Pb2HfZrO6 [Fm-3m, no. 225]
functional: PBEsol
CBM effective mass: 0.26 m_e

OsO2F4 [P61, no. 169], +1% biaxial strain in the (0001) plane
functional: LDA
CBM effective mass: 2.61 m_e

Ag2VPO6 [C2/m, no. 12], -1% biaxial strain in the (100) plane
functional: HLE17
remark: doubtful
CBM effective mass: 4.52 m_e

MgCd3Zn2S6 [P3m1, no. 156], on the lattice of MgCd3Zn2Se6
functional: HSE06
CBM effective mass: 0.18 m_e

C2HCl5 [Pnma, no. 62], +1.6% uniaxial strain along [001]
functional: r2SCAN+D3(BJ)
CBM effective mass: 1.75 m_e

K5AgAs2 [R-3m, no. 166], on the lattice of Rb5AgAs2
functional: r2SCAN
CBM effective mass: 0.19 m_e

C4H10Cl2N10Zn [C2/c], at 8 GPa
functional: r2SCAN
remark: doubtful
CBM effective mass: 6.74 m_e

RbGaBr6 [P1, no. 1]
functional: EV93
remark: doubtful
CBM effective mass: 2.58 m_e

Al7P4Sb3 [R3, no. 146], -2% biaxial strain in the (11-20) plane
functional: SG4
CBM effective mass: 0.30 m_e

Sn3PtS6Se2 [P3m1, no. 156]
functional: vdW-DF-C09
CBM effective mass: 0.50 m_e

C2H4P4 [Cc, no. 9]
functional: vdW-DF3-opt1
CBM effective mass: 1.56 m_e

C2H6Cl5SeTa [Cmc21, no. 36], at 0.5 GPa
functional: r2SCAN+D3(BJ)
remark: doubtful
CBM effective mass: 4.42 m_e

GaBN2 [P-4m2, no. 115], +2% uniaxial strain along [110], other dimensions held
functional: SCAN+rVV10
remark: doubtful: the result may have an error that comes from the set-up or the analysis
CBM effective mass: 0.46 m_e

ZrMo2Se8 [P-3m1, no. 164]
functional: rVV10
remark: doubtful: the gap is so narrow that the bands may be inverted
CBM effective mass: 0.62 m_e

Ga3Al2P4As [R3m, no. 160]
functional: optPBE-vdW
CBM effective mass: 0.11 m_e

K5CuO2Te [P4/mmm, no. 123]
functional: r2SCAN
remark: doubtful
CBM effective mass: 0.72 m_e